First-principles data

ordered Sn0.25Ge0.5Si0.25Te2 (#81)
functional: r2SCAN+D3(BJ)-ATM
softest optical mode frequency at q = 0 (negative if unstable): 28.54 1/cm